First-principles data

Zn<sub>4</sub>O(AsO<sub>4</sub>)<sub>2</sub> (P2<sub>1</sub>/c, no. 14), substitutional Al impurity at the Zn site, at (0.4, 0.02, 0.85) on a 4e lattice site by HSE06 -> (+/-) level relative to the valence band maximum 3.61 eV, (+/-) level's depth below the conduction band minimum 0.19 eV